Simulation summary

We ran DD-r2SCAN on Si on Hf's site next to a vacancy of O in HfZrO4 (space group Pc) (on the O site with 2 Hf + 1 Zr neighbours at a mean 2.11 Å, net spin 0 μB at charge +2 and 1 μB at charge +1) (remark: one charge is never the lowest (negative U); such barriers missed their lab check, and real ones can be far lower) and found that its Marcus capture barrier (electron capture at charge +2) is 0.06 eV. When a defect pair of interstitial Cu and Sc incorporated on the Hf sublattice in monoclinic HfO₂ (spin-polarized, total moment 0 μB at charge state 0 and 1 μB at charge state -1, not the lowest-energy structure but a metastable one at charge state 0) is calculated with r²SCAN (remark: one charge is never the lowest (negative U); the host also self-traps holes; from an extrapolated curve; such barriers missed their lab check, and real ones can be far lower), the Marcus capture barrier (hole capture at charge -1) is 2.41 eV. When a defect pair of interstitial F and substitutional C in diamond cubic Si (space group Fd-3m) (spin-polarized, total moment 1 μB at charge state 0 and 0 μB at charge state -1, not the lowest-energy structure but a metastable one at charge state -1) is calculated with HSE (remark: one charge is never the lowest (negative U); one charge would lose its carrier to a band; from an extrapolated curve; such barriers missed their lab check, and real ones can be far lower), the Marcus capture barrier (electron capture at charge 0) is 0.10 eV and the Marcus capture barrier (hole capture at charge -1) is 1.45 eV. When a defect pair of an As vacancy defect and S incorporated on the As sublattice in zinc-blende GaAs (space group F-43m) (total magnetic moment 1 μB for q = +1 and 0 μB for q = 0) is calculated with r²SCAN (remark: one charge is never the lowest (negative U); one vibration describes it poorly; from an extrapolated curve; such barriers missed their lab check, and real ones can be far lower), the Marcus capture barrier (hole capture at charge 0) is 0.02 eV. When a defect pair of an In vacancy defect and Ga incorporated on the In sublattice in bixbyite In₂O₃ (In sites: CN = 6 to O, d_avg = 2.18 Å, and CN = 6 to O, d_avg = 2.19 Å, M = 1 μB (q = -2), 0 μB (q = -3), metastable at q = -2) is calculated with HSE (remark: one charge is never the lowest (negative U); the carrier changes its orbital on the way; the host also self-traps holes; such barriers missed their lab check, and real ones can be far lower), the Marcus capture barrier (hole capture at charge -3) is 0.12 eV. When Mo incorporated on the Ga sublattice in beta-Ga₂O₃ (space group C2/m) (6-fold O-coordinated Ga site, mean distance 2.00 Å, total magnetic moment 1 μB for q = +2 and 2 μB for q = +1) is calculated with r²SCAN (remark: such barriers missed their lab check, and real ones can be far lower), the Marcus capture barrier (electron capture at charge +2) is 0.14 eV. We ran DD-r2SCAN on a defect pair of a native C interstitial and Cl incorporated on the C sublattice in 4H-SiC (h configuration on the C sublattice, M(q = +1) = 0 μ_B, M(q = 0) = 1 μ_B, with the q = +1 state metastable) (remark: it has rearranged away from the named sites; such barriers missed their lab check, and real ones can be far lower) and found that its Marcus capture barrier (electron capture at charge +1) is 0.16 eV and its Marcus capture barrier (hole capture at charge 0) is 1.64 eV. We ran HSE on Ni incorporated on the Y sublattice in cubic Y₂O₃ (6-fold O-coordinated Y site, mean distance 2.28 Å, total magnetic moment 0 μB for q = +1 and 1 μB for q = 0) (remark: a lower electronic state was found; such barriers missed their lab check, and real ones can be far lower) and found that its Marcus capture barrier (electron capture at charge +1) is 1.84 eV. We ran HSE on Se on O's site in wurtzite ZnO (space group P63mc) (net spin 1 μB at charge +1 and 0 μB at charge 0) (remark: from an extrapolated curve; such barriers missed their lab check, and real ones can be far lower) and found that its Marcus capture barrier (electron capture at charge +1) is 1.26 eV, its classical capture barrier from the configuration-coordinate curves (hole capture at charge 0) is 0.02 eV and its Marcus capture barrier (hole capture at charge 0) is 0.03 eV. When a defect pair of a N vacancy defect and B incorporated on the Ga sublattice in alpha-GaN (total magnetic moment 0 μB for q = +3 and 1 μB for q = +2) is calculated with DD-r2SCAN (remark: one charge is never the lowest (negative U); such barriers missed their lab check, and real ones can be far lower), the Marcus capture barrier (electron capture at charge +3) is 0.60 eV, the classical capture barrier from the configuration-coordinate curves (hole capture at charge +2) is 0.00 eV and the Marcus capture barrier (hole capture at charge +2) is 0.00 eV. When C incorporated on the O sublattice in cubic MgO (space group Fm-3m) (total magnetic moment 0 μB for q = +4 and 1 μB for q = +3) is calculated with r²SCAN (remark: it has rearranged away from the named sites; one charge is never the lowest (negative U); an unsure charge correction; the carrier changes its orbital on the way; such barriers missed their lab check, and real ones can be far lower), the Marcus capture barrier (electron capture at charge +4) is 0.42 eV, the classical capture barrier from the configuration-coordinate curves (hole capture at charge +3) is 0.16 eV and the Marcus capture barrier (hole capture at charge +3) is 0.16 eV. When substitutional Co in diamond (C) (total magnetic moment 1 μB for q = 0 and 2 μB for q = -1) is calculated with r²SCAN (remark: the carrier changes its orbital on the way; such barriers missed their lab check, and real ones can be far lower), the Marcus capture barrier (electron capture at charge 0) is 1.77 eV. When a defect pair of a N vacancy defect and Hf incorporated on the Al sublattice in wurtzite AlN (total magnetic moment 2 μB for q = 0 and 1 μB for q = -1) is calculated with r²SCAN (remark: such barriers missed their lab check, and real ones can be far lower), the Marcus capture barrier (electron capture at charge 0) is 0.09 eV. We ran DD-r2SCAN on a defect pair of a native O interstitial and Al incorporated on the Ga sublattice in monoclinic InGaZnO₄ (space group P2/m) (ordered-cation model, N↑ − N↓ equivalent to 1 μB at q = +1 and 0 μB at q = 0) (remark: from an extrapolated curve; such barriers missed their lab check, and real ones can be far lower) and found that its Marcus capture barrier (electron capture at charge +1) is 0.31 eV, its classical capture barrier from the configuration-coordinate curves (hole capture at charge 0) is 0.00 eV and its Marcus capture barrier (hole capture at charge 0) is 0.01 eV. We ran HISS on Fe on La's site in hexagonal La2O3 (space group P-3m1) (net spin 4 μB at charge -1 and 3 μB at charge -2) (remark: it has rearranged away from the named sites; a lower electronic state was found; the carrier changes its orbital on the way; a real capture probably passes through an excited state; one vibration describes it poorly; other motions may carry the capture; the host also self-traps holes; such barriers missed their lab check, and real ones can be far lower) and found that its Marcus capture barrier (hole capture at charge -2) is 1.88 eV. We ran r²SCAN on Zn on Ti's site in anatase TiO2 (space group I41/amd) (net spin 1 μB at charge -1 and 0 μB at charge -2) (remark: one charge is never the lowest (negative U); from an extrapolated curve; such barriers missed their lab check, and real ones can be far lower) and found that its Marcus capture barrier (electron capture at charge -1) is 0.30 eV. We ran DD-r2SCAN on Nb incorporated on the Zr sublattice in monoclinic ZrO₂ (space group P2₁/c) (total magnetic moment 1 μB for q = 0 and 2 μB for q = -1) (remark: such barriers missed their lab check, and real ones can be far lower) and found that its Marcus capture barrier (electron capture at charge 0) is 0.03 eV. When B on N's site in BN (space group F-43m) (net spin 2 μB at charge 0 and 1 μB at charge -1) is calculated with HSE (remark: the spin is unsure; such barriers missed their lab check, and real ones can be far lower), the Marcus capture barrier (electron capture at charge 0) is 2.02 eV and the Marcus capture barrier (hole capture at charge -1) is 1.03 eV.